Computed values

Q: What does r2SCAN give for Sr$_{8}$In in I4/mmm?
A: The interband imaginary permittivity ε″ at 3 eV is 3.6 and the interband imaginary permittivity ε″ at 5 eV is 1.6.

Task: estimate the r2SCAN result for SrAg2O3 in Pmmn.
Answer: real part of the dielectric constant at a wavelength of 633 nm 3.0 and imaginary part of the relative permittivity at 633 nm 3.7

Q: What does r2SCAN give for Yb$_{2}$NpO$_{6}$ in P4$_{2}$/mnm?
A: The electron effective mass along c is 49 mₑ.

Q: What does r2SCAN give for K$_{2}$Mg$_{2}$PoO$_{6}$ in C2/m?
A: The first-neighbor distance r(Po–O) is 2.06 Å, the first-neighbor distance r(Mg–O) is 2.12 Å and the first-neighbor distance r(K–O) is 2.69 Å.